Calculated properties

TiMo in #221, on the lattice of WMo by SevenNet-0 (machine-learned potential) (remark: without LO-TO splitting) -> highest zone-center phonon 143 cm-1
TiNbCSi in #160 by PET-OMat-S (machine-learned potential) (remark: without LO-TO splitting) -> highest zone-center phonon 632 cm-1
Ga2PSb in P3m1, +2% biaxial strain in the (0001) plane, other dimensions held by PBE+D3 -> density of states within about 0.2 eV of the Fermi level 0.062 states/eV per atom
Pb2SSe in R-3m, -1.5% biaxial strain in the (0001) plane by DFT (PBE) -> lowest optical phonon at the zone centre (negative if imaginary) 31.15 cm⁻¹